{"formula": "amorphous InGaZnO4", "case": "O atom (bonded to 2 In and 1 Ga; 3.76 Å from the defect) at an O vacancy (charge +2; the missing O was bonded to 2 In and 2 Zn; nearest metals Zn at 2.2 Å, In at 2.4 Å, In at 2.4 Å, Ga at 3.0 Å and Zn at 3.5 Å)", "xc": "DFT (r2SCAN)", "remark": "such values missed their lab check; a learned potential made the glass; includes a lasting rearrangement of the glass", "NQCC C_Q for ¹⁷O [MHz]": 4.78, "η (EFG)": 0.43}